Calculations on the (010) surface plane of Cd4 Hg1 O5 (C2/m, No. 12) (outermost layer Cd4 Hg1 O5, subsurface Cd4 Hg1 O5) with r²SCAN yield a tensile surface stress averaged over directions of 0.4 N/m.
Calculations on the (110) surface plane of Heusler ScPd2In (Fm-3m, No. 225) (outermost layer ScPd2In, subsurface ScPd2In) with r²SCAN yield a tensile surface stress averaged over directions of 1.8 N/m.
Calculations on the (110) surface plane of In1 O1 Sc3 (Pm-3m, No. 221) (outermost layer half a plane of Sc, subsurface ScInO) with r²SCAN yield a tensile surface stress averaged over directions of 0.7 N/m.
With r²SCAN, we obtain for the (103) surface plane of As2 Ba2 Mn1 O2 Zn2 (I4/mmm, No. 139) (outermost layer half a plane of MnO, subsurface Ba) a tensile surface stress averaged over directions of 1.0 N/m.
With r²SCAN, we obtain for the (103) surface of GdCoSi (P4/nmm) (ending in Gd0.5Si0.5 (out of GdCoSi) over 0.5 Co (out of GdCoSi), GdCo0.5Si (out of GdCoSi), Gd0.5CoSi0.5 (out of GdCoSi) and GdCoSi) a tensile surface stress averaged over directions of 0.2 N/m.
With r2SCAN+U, we obtain for the (100) surface of Nb9MoO25 (C2) (ending in half a plane of O over NbO) a tensile surface stress averaged over directions of 1.7 N/m.
With r²SCAN, we obtain for the (211) surface plane of B4 Cr1 Y1 (Pbam, No. 55) (outermost layer B4 Cr1 Y1, subsurface B4 Cr1 Y1) a tensile surface stress averaged over directions of 1.5 N/m.
Calculations on the (2-1-14) surface of MnInGaF6 (P312) (ending in F over MnInGaF4) with r2SCAN+U yield a tensile surface stress averaged over directions of 0.1 N/m.